DFT results

formula & symmetry & theory & remark & result \\
\hline
Nb3Mn & Pm-3n & PBE & - & E_f 0.02 eV/atom \\
Cs3Sc2Sb3 & C2/m & r2SCAN & - & E_compound − E_competing phases 61 meV per atom \\
Cs2CuMnF6 & I4/mmm & r2SCAN+rVV10 & - & energy separation between spin-up and spin-down conduction band minima 3.08 eV \\
FeS4 & P21/c & PBE & - & net magnetization 0.00 μ_B/atom \\
RbCrF3 & P3121 & r2SCAN+U+rVV10 & - & net magnetization 0.80 μ_B/atom \\
FeCo3 & P6_3/mmc & r2SCAN & - & largest local moment 2.93 Bohr magnetons; magnetization 2.15 T; abs(P(E_F)) 78 %; lowest energy among non-FM spin configurations, referenced to FM 128 meV per magnetic atom \\
(HNO3)2(Cl2) & P2_1/c & r2SCAN+D4 & - & volume 14.2 Å³/atom \\
KTcF6 & R-3 & r2SCAN & - & net magnetization 0.25 μ_B/atom \\
Na2Co3Ni9Ge4As3 & P-6 & PBEsol & - & net magnetization 0.00 μ_B/atom \\
PbHfO3 & R3c & r2SCAN+rVV10 & - & mass density 10.27 g cm⁻³; E_compound − E_competing phases 11 meV per atom; cohesive energy E_c 6.48 eV/atom \\
Na2Sn3O7 & C2/m & r2SCAN+rVV10 & - & volume 14.0 Å³/atom \\
Li2Pt3S4 & Immm & r2SCAN+rVV10 & - & theoretical E_gap 0.82 eV \\
FeGe3O8 & Pmmm & r2SCAN+U & - & volume 9.5 Å³/atom \\
RbMn2AlO6 & Cmcm & r2SCAN+rVV10 & the magnetic order is undecided & net magnetization 0.60 μ_B/atom \\
CuCrF6 & R-3 & r2SCAN+U & - & largest local moment 2.18 Bohr magnetons; magnetization 0.13 T; lowest energy among non-FM spin configurations, referenced to FM -181 meV per magnetic atom \\
NbMnSi & P-62m & r2SCAN & - & abs(P(E_F)) 8 % \\